Calculated properties

[r2SCAN+U] NiRaO3 (space group P6_3/mmc): crystallographic density Dx = 7.90 g/cm^3, signed distance to the hull of all other phases (positive above) = -83 meV per atom
[r2SCAN+rVV10] In3Se4 (space group P1): crystallographic density Dx = 5.79 g/cm^3, signed distance to the hull of all other phases (positive above) = 4 meV per atom, atomisation energy per atom = 3.34 eV/atom
[r²SCAN] Cu2Mg (space group P6_3/mmc): crystallographic density Dx = 5.97 g/cm^3, signed distance to the hull of all other phases (positive above) = -56 meV per atom, atomisation energy per atom = 3.29 eV/atom, DOS at EF = 0.36 per eV per atom [experiment: Cu2Mg (Fd-3m): density = 5.7924 g/cm³ (single crystal, 200 K)]
[r2SCAN+U] Mo2Cu3O9 (space group P-1): crystallographic density Dx = 4.66 g/cm^3, signed distance to the hull of all other phases (positive above) = 5 meV per atom
[r²SCAN] GaIn2Ni3 (space group P-6m2): crystallographic density Dx = 8.26 g/cm^3, signed distance to the hull of all other phases (positive above) = 17 meV per atom, atomisation energy per atom = 3.87 eV/atom, DOS at EF = 0.44 per eV per atom
[r²SCAN] elpasolite CrKCs2F6: crystallographic density Dx = 4.31 g/cm^3, signed distance to the hull of all other phases (positive above) = -46 meV per atom, atomisation energy per atom = 4.27 eV/atom
[r²SCAN] Cu2FeSiSe4 (space group I-42m): crystallographic density Dx = 5.20 g/cm^3, signed distance to the hull of all other phases (positive above) = 19 meV per atom, atomisation energy per atom = 3.78 eV/atom
[r²SCAN] VO5As (space group C2): crystallographic density Dx = 4.00 g/cm^3, signed distance to the hull of all other phases (positive above) = 12 meV per atom, atomisation energy per atom = 4.96 eV/atom
[r²SCAN] Ti4AlSi2N8 (space group P6_3mc): crystallographic density Dx = 4.29 g/cm^3, signed distance to the hull of all other phases (positive above) = 76 meV per atom, atomisation energy per atom = 6.25 eV/atom
[r2SCAN+U] Cu3Y2TlO6 (space group C2/m): crystallographic density Dx = 6.01 g/cm^3, signed distance to the hull of all other phases (positive above) = 79 meV per atom
[HSE06] Al2WC2 (space group P6_3/mmc): crystallographic density Dx = 7.80 g/cm^3, signed distance to the hull of all other phases (positive above) = 195 meV per atom
[GGA-PBEsol] CuSbTeSe (space group R3m): crystallographic density Dx = 6.28 g/cm^3, signed distance to the hull of all other phases (positive above) = 61 meV per atom